Within BLYP, SrFe2As2 (Sr-122) (space group I4/mmm) (remark: the same as without the splitting, since it is a metal in BLYP) is found to have a highest Γ phonon frequency (with NAC) of 248 cm^-1.
cesium silver bismuth bromide double perovskite was studied in r²SCAN+rVV10, harmonic, where its highest Γ phonon frequency (with NAC) equals 182 cm^-1.